crystal & case & functional & calculated band gap [eV] \\
\hline
InTe (indium monotelluride) & ultrathin sheet & PBEsol & 1.68 \\